We ran PBEsol ΔSCF on r2SCAN+rVV10 geometries on a C atom (in C10H24N3W; bonded to 3 H and N; one of 2 alike) of the adsorbed product of the step O-H* + W(NtBu)2(NMe2)2 → O-W(NtBu)2(NMe2)* + HNMe2 on hydroxylated monoclinic HfO2(-111), with 2.3 terminal OH and 2.3 bridging OH per nm² (coverage 0.76 per nm²) (remark: its lab check passed, but had no case like this; the product may have lower forms) and found that its C 1s core-level binding energy (CLBE, from the surface's pre-adsorption vacuum level, aligned to one measured peak) is 289.93 eV. When a C atom (bonded to 2 H, O and C) of intact adsorbed EtOH on hydroxylated anatase TiO2(001) slab with 4.7 terminally bound OH per nm² of surface (coverage 0.78 per nm²) is calculated with HSE06 ΔSCF on r2SCAN+rVV10 geometries (remark: the real surface's full reconstruction is left out), the C 1s core-level binding energy (CLBE, from the surface's pre-adsorption vacuum level, aligned to one measured peak) is 292.41 eV. We ran PBEsol ΔSCF on r2SCAN+rVV10 geometries on a C atom (in C3NiO3; bonded to O and Ni) of the adsorbed product of the step Ni(CO)4 → Ni(CO)3* + CO* on bare Rh(111) (coverage 1.01 per nm²) (remark: its lab check passed, but had no case like this; the product may have lower forms) and found that its C 1s core-level binding energy relative to EF (calibrated against one experimental peak) is 285.91 eV. When a C atom (in C6H17HfN2S; bonded to 2 H, N and C; one of 2 alike) of the adsorbed product of the step O-Hf(NEtMe)3* + H2S → O-Hf(NEtMe)2(SH)* + HNEtMe (earlier: Hf(NEtMe)4 binds at O-H and loses NEtMe as HNEtMe) on α-cristobalite SiO2(101) slab with single (Q3) silanols at a coverage of 4.9 nm⁻² (coverage 0.61 per nm²) is calculated with PBEsol ΔSCF on r2SCAN+rVV10 geometries (remark: its lab check passed, but had no case like this; the product may have lower forms), the C 1s core-level binding energy (CLBE, from the surface's pre-adsorption vacuum level, aligned to one measured peak) is 290.56 eV. When a C atom (in C3NiO3; bonded to O and Ni, and to Ir of the surface; one of 2 alike) of the adsorbed product of the step Ni(CO)4 → Ni(CO)3* + CO* on clean Ir(111) (coverage 0.98 per nm²) is calculated with PBEsol ΔSCF on r2SCAN+rVV10 geometries (remark: its lab check passed, but had no case like this; the product may have lower forms), the C 1s core-level binding energy relative to EF (calibrated against one experimental peak) is 285.93 eV. We ran r2SCAN ΔSCF on r2SCAN+rVV10 geometries on a C atom (bonded to 3 C) of intact adsorbed Pt(MeCp)Me3 on clean GaN(10-10) slab (coverage 1.01 per nm²) (remark: its lab check passed, but had no case like this; partly dissociated, with a bond stretched by over 18%; at best metastable, as a reacted form is lower) and found that its C 1s core-level binding energy (CLBE, from the surface's pre-adsorption vacuum level, aligned to one measured peak) is 289.43 eV. We ran r2SCAN ΔSCF on r2SCAN+rVV10 geometries on a C atom (bonded to 3 H and Si; C-Si 1.87 Å) of intact adsorbed SiMe3(NMe2) on adsorbate-free Si(111) (2×2) surface with adatoms and rest atoms (coverage 0.65 per nm²) (remark: its lab check passed, but had no case like this; the real surface's full reconstruction is left out) and found that its C 1s core-level binding energy (CLBE, from the surface's pre-adsorption vacuum level, aligned to one measured peak) is 290.59 eV. When a C atom (bonded to 2 H, C and Al, and to Ta of the surface; one of 2 alike) of intact adsorbed AlEt3 on adsorbate-free cubic-phase TaN(100) with structural distortion (coverage 0.65 per nm²) is calculated with PBEsol ΔSCF on r2SCAN+rVV10 geometries (remark: its lab check passed, but had no case like this; the thin slab distorts; the surface is metastable, as it has a lower form; the slab is probably too thin, so it may be 0.4 eV off), the C 1s core-level binding energy relative to EF (calibrated against one experimental peak) is 284.70 eV. We ran r2SCAN ΔSCF on r2SCAN+rVV10 geometries on a C atom (bonded to O and 2 C, and to O of the surface) of intact adsorbed acetylacetone (enol) on bare β-Ga2O3(010) (coverage 0.73 per nm²) (remark: its lab check passed, but had no case like this; the surface is metastable, as it has a lower form; at best metastable, as a reacted form is lower; a bond of the surface opens) and found that its C 1s core-level binding energy (CLBE, from the surface's pre-adsorption vacuum level, aligned to one measured peak) is 293.19 eV. We ran HSE06 ΔSCF on r2SCAN+rVV10 geometries on a C atom (in C4H10AlO; bonded to 2 H, C and Al) of the adsorbed product of the step O-AlEt2* + H2O2 → O-AlEt(OEt)* + H2O (earlier: AlEt3 monomer binds at O-H and loses Et as C2H6) on hydroxyl-covered (0001) face of alpha-Al2O3 bearing 15.3 bridged OH groups per square nanometre (coverage 0.73 per nm²) (remark: its lab check passed, but had no case like this; the product may have lower forms) and found that its C 1s core-level binding energy (CLBE, from the surface's pre-adsorption vacuum level, aligned to one measured peak) is 287.74 eV. We ran RPBE ΔSCF on r2SCAN+rVV10 geometries on a C atom (bonded to 2 H and C, and to Pt of the surface; one of 2 alike) of intact adsorbed C2H4 on clean Pt(111) (coverage 0.94 per nm²) and found that its C 1s core-level binding energy relative to EF (calibrated against one experimental peak) is 283.38 eV. When a C atom (in C12H29N3Ta; bonded to 2 H, N and C; 2.4 Å above the adsorbate-free surface's top heavy atom; one of 3 alike) of the adsorbed product of the step O-H* + Ta(NtBu)(NEt2)3 → O-Ta(NtBu)(NEt2)2* + HNEt2 on (0001) face of hexagonal-phase La2O3 after hydroxylation, with OH at an areal density of 10.0 nm⁻² (coverage 0.83 per nm²) is calculated with r2SCAN ΔSCF on r2SCAN+rVV10 geometries (remark: its lab check passed, but had no case like this; one of several forms of this termination; the surface is metastable, as it has a lower form; the product may have lower forms; a little less sure, as it converged slowly), the C 1s core-level binding energy (CLBE, from the surface's pre-adsorption vacuum level, aligned to one measured peak) is 289.43 eV.